compound; space group; method; result
La2O2(SeO3); Pc; r2SCAN + SOC; "valence-band spin splitting 3 meV; conduction-band spin splitting 2 meV"
ordered CaCu2Sn1.5Ge0.5; P-4m2; r²SCAN; "EFG tensor eigenvalue Vzz for Ca 0.97 ×10²¹ V/m²; Ca quadrupolar asymmetry parameter ηQ 0.17; absolute value of eQV_zz/h at the calcium nucleus 0.959 MHz; highest nuclear quadrupole resonance frequency of calcium 0.205 MHz; EFG tensor eigenvalue Vzz for Ge -8.44 ×10²¹ V/m²; Ge quadrupolar asymmetry parameter ηQ 0.00"